polar orthorhombic (Pca21) ZrO2 with Zn on 3.12% of the cation sites and W on 3.12% of the cation sites, stress-free, one quasi-random Zr30ZnWO64 cell, uniform polarization reversal through the tetragonal structure by HSE06 on r2SCAN+rVV10 geometries (remark: not checked against measurements) -> activation barrier for ferroelectric switching 32.2 meV per formula unit
polar orthorhombic (Pca21) HfO<sub>2</sub> with La on 6.25% of the cation sites and Nb on 6.25% of the cation sites, (001) film at 0% biaxial strain, one quasi-random Hf28La2Nb2O64 cell, lowest unconstrained path found for polarization reversal in 32 formula units by HSE06 on r2SCAN+rVV10 geometries (remark: not checked against measurements) -> activation barrier for ferroelectric switching 44.4 meV per formula unit
polar orthorhombic (Pca21) ZrO<sub>2</sub> with Mg on 3.12% of the cation sites and Nb on 6.25% of the cation sites, stress-free, one quasi-random Zr29Nb2MgO64 cell, uniform polarization reversal with oxygen crossing the cation planes, through Pbcm by DFT (r2SCAN) (remark: not checked against measurements) -> activation barrier for ferroelectric switching 136.3 meV per formula unit, energy of the switched state relative to the initial state, with the dopant sites unchanged -2.0 meV per formula unit, ½ΔP on switching, c-axis component 69.0 μC/cm2
polar orthorhombic (Pca21) HfO<sub>2</sub> with La on 6.25% of the cation sites and V on 6.25% of the cation sites, stress-free, one quasi-random Hf28La2V2O64 cell, uniform polarization reversal with the polar and spacer layers swapping roles by HSE06 on r2SCAN+rVV10 geometries (remark: not checked against measurements; may be too low, as this method's own top may lie elsewhere; another path to the same state is lower) -> activation barrier for ferroelectric switching 5.1 meV per formula unit
orthorhombic Pca2₁ ZrO<sub>2</sub>, (101) film at -3% biaxial strain, lowest unconstrained path found for polarization reversal in 32 formula units by DFT (LDA) (remark: not checked against measurements) -> activation barrier for ferroelectric switching 32.6 meV per formula unit
polar orthorhombic (Pca21) Hf0.5Zr0.5O2 with Al on 6.25% of the cation sites and Ta on 6.25% of the cation sites, (001) film at -2% biaxial strain, one quasi-random Hf14Zr14Al2Ta2O64 cell, lowest unconstrained path found for polarization reversal in 32 formula units by DFT (LDA) (remark: not checked against measurements; the path passes a structure below both polar states) -> activation barrier for ferroelectric switching 35.6 meV per formula unit
Er-doped polar orthorhombic Hf<sub>0.5</sub>Zr<sub>0.5</sub>O<sub>2</sub> (Pca2₁) with Er on 6.25% of cation sites and charge-compensating vacancies on 1.56% of O sites, (111) film at -2% biaxial strain, one quasi-random Hf15Zr15Er2O63 cell, uniform polarization reversal with oxygen crossing the cation planes, through Pbcm by DFT (LDA) (remark: not checked against measurements) -> activation barrier for ferroelectric switching 134.0 meV per formula unit, energy of the switched state relative to the initial state, with the dopant sites unchanged 9.1 meV per formula unit, ½ΔP on switching, c-axis component 65.5 μC/cm2
wurtzite-structure GaN containing 12.5 at.% calcium and 12.5 at.% tin relative to total cations, stress-free, one quasi-random Ga36Ca6Sn6N48 cell, lowest unconstrained path found for polarization reversal in 48 formula units by DFT (PBEsol) (remark: not checked against measurements) -> activation barrier for ferroelectric switching 77.4 meV per formula unit
Mg-doped polar orthorhombic HfO<sub>2</sub> (Pca2₁) with Mg on 6.25% of cation sites and charge-compensating vacancies on 3.12% of O sites, (001) film at -2% biaxial strain, one quasi-random Hf30Mg2O62 cell, uniform polarization reversal with the polar and spacer layers swapping roles by r2SCAN+rVV10 (remark: not checked against measurements) -> activation barrier for ferroelectric switching 68.1 meV per formula unit, energy of the switched state relative to the initial state, with the dopant sites unchanged 49.9 meV per formula unit, ½ΔP on switching, c-axis component 49.2 μC/cm2
Pca21-phase Hf<sub>0.5</sub>Zr<sub>0.5</sub>O<sub>2</sub> with magnesium on 3.12% of its cation sites, 1.56% of its O sites vacant to compensate and a further 1.56% vacant without compensation, stress-free, one quasi-random Zr16Hf15MgO62 cell, uniform polarization reversal with oxygen crossing the cation planes, through Pbcm by DFT (LDA) (remark: not checked against measurements) -> activation barrier for ferroelectric switching 139.3 meV per formula unit, energy of the switched state relative to the initial state, with the dopant sites unchanged 7.7 meV per formula unit, ½ΔP on switching, c-axis component 66.3 μC/cm2
polar orthorhombic (Pca21) ZrO2 with Ti on 12.5% of the cation sites, (111) film at -2% biaxial strain, one quasi-random Zr28Ti4O64 cell, lowest unconstrained path found for polarization reversal in 32 formula units by r2SCAN+rVV10 (remark: not checked against measurements) -> activation barrier for ferroelectric switching 17.3 meV per formula unit
polar orthorhombic (Pca21) HfO<sub>2</sub> with Mg on 6.25% of the cation sites and Ta on 12.5% of the cation sites, stress-free, one quasi-random Hf26Ta4Mg2O64 cell, uniform polarization reversal with oxygen crossing the cation planes, through Pbcm by DFT (LDA) (remark: not checked against measurements) -> activation barrier for ferroelectric switching 165.2 meV per formula unit, energy of the switched state relative to the initial state, with the dopant sites unchanged 3.9 meV per formula unit, ½ΔP on switching, c-axis component 69.3 μC/cm2
aluminum-doped wurtzite ZnO (12.5% of the cation sites) with 6.25% compensating cation vacancies, stress-free, one quasi-random Zn39Al6O48 cell, lowest unconstrained path found for polarization reversal in 48 formula units by DFT (r2SCAN) (remark: not checked against measurements) -> activation barrier for ferroelectric switching 32.3 meV per formula unit
Gd-doped polar orthorhombic HfO<sub>2</sub> (Pca2₁) with Gd on 6.25% of cation sites and charge-compensating vacancies on 1.56% of O sites, (001) film at +3% biaxial strain, one quasi-random Hf30Gd2O63 cell, uniform polarization reversal with oxygen crossing the cation planes, through Pbcm by DFT (PBEsol) (remark: not checked against measurements) -> activation barrier for ferroelectric switching 169.3 meV per formula unit, energy of the switched state relative to the initial state, with the dopant sites unchanged 5.0 meV per formula unit, ½ΔP on switching, c-axis component 72.7 μC/cm2
wurtzite-structure AlN containing 16.7 at.% calcium and 16.7 at.% zirconium relative to total cations, (0001) film at -1% biaxial strain, one quasi-random Al32Ca8Zr8N48 cell, uniform polarization reversal through the layered hexagonal structure by DFT (PBEsol) (remark: not checked against measurements) -> activation barrier for ferroelectric switching 321.7 meV per formula unit, energy of the switched state relative to the initial state, with the dopant sites unchanged -14.9 meV per formula unit, ½ΔP on switching, c-axis component 116.0 μC/cm2
wurtzite Zn0.67Mg0.33O with Al on 4.17% of the cation sites and compensating vacancies on 2.08% of the cation sites, stress-free, one quasi-random Zn29Mg16Al2O48 cell, uniform polarization reversal through the layered hexagonal structure by HSE06 on r2SCAN+rVV10 geometries (remark: not checked against measurements) -> activation barrier for ferroelectric switching 57.7 meV per formula unit